DFT results

1. Si6CGe5 (Cm): PBEsol average DOS within approximately ±0.4 eV of the Fermi level 0.099 states/eV per atom
2. trigonal Ge2PbC3 (P3m1, No. 156), P_Pb defect, 1 out of 4: PBEsol average DOS within approximately ±0.4 eV of the Fermi level 0.204 states/eV per atom
3. Si3CGe2 (P3m1): PBE average DOS within approximately ±0.4 eV of the Fermi level 0.137 states/eV per atom
4. cubic wolfram (Im-3m, No. 229): RPBE average DOS within approximately ±0.4 eV of the Fermi level 0.474 states/eV per atom
5. tetragonal LaRu2Si2 (I4/mmm, No. 139), neutral V_Ru defect, 25-atom simulation cell: PBEsol average DOS within approximately ±0.4 eV of the Fermi level 0.563 states/eV per atom
6. trigonal Ti3CN2 (P-3m1, No. 164), S_N defect, 1 out of 8: SCAN (remark: doubtful: the cell isn't fully relaxed) average DOS within approximately ±0.4 eV of the Fermi level 0.355 states/eV per atom
7. B2 VMn, Mo_Mn defect, Mo doping level: 6.25%: PBE average DOS within approximately ±0.4 eV of the Fermi level 0.546 states/eV per atom
8. PdNb2S6, neutral S vacancy (site 2 of 3) in a sheet, 27-atom cell: r2SCAN (remark: doubtful: the average over energy may be far from the value at the Fermi level itself, and can even change the other way) average DOS within approximately ±0.4 eV of the Fermi level 0.200 states/eV per atom
9. Si2CGe (P3m1), neutral H interstitial, 36-atom cell: PBE average DOS within approximately ±0.4 eV of the Fermi level 0.184 states/eV per atom
10. FeB-type titanium monosilicide (Pnma, No. 62), As_Si defect, 1 out of 16: PBE average DOS within approximately ±0.4 eV of the Fermi level 0.430 states/eV per atom
11. monoclinic ZrTi4N5 (C2/m, No. 12), Sn_Ti defect (site 2 of 2), 1 out of 12: r²SCAN+rVV10 average DOS within approximately ±0.4 eV of the Fermi level 0.386 states/eV per atom
12. BaMg2Al2 (Cm), Ga substituting for Al (next to 3 Al and 3 Mg), 1 in 12: PBE average DOS within approximately ±0.4 eV of the Fermi level 0.554 states/eV per atom
13. orthorhombic TiTaAl4 (Amm2, No. 38): PBE average DOS within approximately ±0.4 eV of the Fermi level 0.438 states/eV per atom
14. tetragonal Be12Pt (I4/mmm, No. 139), neutral C_i defect, 52-atom simulation cell: r2SCAN average DOS within approximately ±0.4 eV of the Fermi level 0.156 states/eV per atom
15. cubic AgSn2 (Fm-3m, No. 225), In_Sn defect, 1 out of 16: r2SCAN (remark: doubtful) average DOS within approximately ±0.4 eV of the Fermi level 0.459 states/eV per atom
16. monoclinic Ru2IrNiSi8 (P2/m, No. 10): r2SCAN average DOS within approximately ±0.4 eV of the Fermi level 0.393 states/eV per atom